According to GFN1-xTB (tight binding), rhombohedral Al₂PAs (R3m) (+2.4% (0001) biaxial strain, out-of-plane dimension fixed) has a frequency of the lowest Γ-point optical mode (negative values denote imaginary frequencies) of 71.85 cm⁻¹.
According to PBE, monoclinic In₂GaAlO₆ (Cm) has a frequency of the lowest Γ-point optical mode (negative values denote imaginary frequencies) of 59.06 cm⁻¹.
According to PBEsol, tetragonal SnS₂ (I4̄2d) has a frequency of the lowest Γ-point optical mode (negative values denote imaginary frequencies) of 63.69 cm⁻¹, a mean high-frequency relative permittivity of 5.896 and a long-wavelength index of refraction (isotropic average) of 2.428. Experimentally, SnS2 (CdI2 type, P-3m1) has a refractive index of 2.72 (single crystal, at 2100 nm, in the basal plane, 300 K, reflectivity). Experimentally, SnS2 (P-3m1) has an electronic permittivity of 5.7 (along c, infrared reflectivity).
At the r2SCAN level, tetragonal NbN (I4₁md) (ε_biax = -1.5% in the (001) plane) shows a frequency of the lowest Γ-point optical mode (negative values denote imaginary frequencies) of 224.7 cm⁻¹.